Computed values

Q: What does DFT-r2SCAN give for Ca3Fe2Sn7 (Cmmm)?
A: The average Bader volume per Ca atom is 15.3 Å3, the average Bader volume per Fe atom is 17.3 Å3 and the average Bader volume per Sn atom is 31.5 Å3.